Computed values

formula, symmetry, functional, ε1 at 633 nm, imaginary relative permittivity (2nk) at 633 nm
Sn2LaLi, "Cmcm, orthorhombic", DFT (r2SCAN), 2.7, 16
Al3Ga4MgCa2, "P-4m2, tetragonal", DFT (r2SCAN), 11, 28
BiPd9Nb2, "P4/mmm, tetragonal", DFT (r2SCAN), 2.4, 36
Ag2Ca3Ge4, "C2/m, monoclinic", DFT (r2SCAN), 3.5, 13
Bi3In4Ca2, "C2/m, monoclinic", r2SCAN+rVV10, -15, 27
ZnMn, "P4/nmm, tetragonal", DFT (r2SCAN), -1.1, 14
Sr2CuAgN, P4/mmm, DFT (r2SCAN), 4.0, 7.2
Au2AgBaSi, "P4/mmm, tetragonal", DFT (r2SCAN), -0.64, 11
Mo5W6V, "Immm, orthorhombic", DFT (r2SCAN), 0.99, 25
Sn4In2Sr3, "C2/m, monoclinic", DFT (r2SCAN), 10, 16
Sn2Pt3Ge2, "C2/m, monoclinic", DFT (r2SCAN), -9.4, 23
Cu5Pt2, "C2/c, monoclinic", DFT (r2SCAN), -11, 19
In3CuPd2, "P4/mmm, tetragonal", DFT (r2SCAN), -10, 16
ZrPt9Ga2, P4/mmm, DFT (r2SCAN), 15, 31
Sr2CuAl, R3m, r2SCAN+rVV10, -9.7, 5.7
Ag2Rh2Ca5, "Cmce, orthorhombic", DFT (r2SCAN), -3.9, 15
Ni4Mg8La, "I4/mmm, tetragonal", DFT (r2SCAN), -3.3, 17
AuCuPdMg, "F-43m, cubic", DFT (r2SCAN), -9.8, 8.2
Hg2BaNa6, "P4/mmm, tetragonal", DFT (r2SCAN), -11, 2.6
Sn2Ba2Sb2P, "C2/m, monoclinic", r2SCAN+rVV10, 9.5, 13
BiLa4SbTe2, "P2/m, monoclinic", r2SCAN+rVV10, 8.6, 5.6
GdAl2, Fd-3m, DFT (r2SCAN), -3.2, 24
InPdBa, "C2/m, monoclinic", DFT (r2SCAN), -5.4, 11
Al3Zn2La, "P6/mmm, hexagonal", DFT (r2SCAN), -6.9, 24
RbCoOsP2, I-4m2, DFT (r2SCAN), 9.7, 14
In8Cu4La, "I4/mmm, tetragonal", DFT (r2SCAN), -20, 28
TlSe-type GaInTe2, -, r2SCAN+rVV10, 22, 8.7
YMg2Pd4Zn, R-3m, DFT (r2SCAN), -8.4, 13
Mo2Ta3, "I4/mmm, tetragonal", DFT (r2SCAN), 1.2, 25
CaBiAs2O8, "I-4, tetragonal", DFT (r2SCAN), 3.0, 1.5
Ca3RhAg, Fmmm, DFT (r2SCAN), -6.6, 11
HfCu4Be, R3m, DFT (r2SCAN), -15, 31